| Compound | Case | Method | Remark | Distance from the attacked Ga to the leaving O [Å] | Distance from the attacked Ga to the molecule's attacking H [Å] | Distance from the molecule's attacking H to the transferred H [Å] | Distance from the leaving O to the transferred H [Å] |
|---|---|---|---|---|---|---|---|
| amorphous-phase InGaZnO4 | reaction Ga-O + H2 → Ga-H + H-O of one molecule with one Ga-O bond, at one 2.11 Å bond picked as typical, with the attacked Ga bonded to 5 O, and the leaving O to 1 Zn, 2 In and 1 Ga at angles of 98°, 110° and 139° to the bond, with the molecule beside it, before it reacts | r2SCAN+rVV10 | a learned potential made the glass | 2.10 | 3.48 | 0.75 | 5.36 |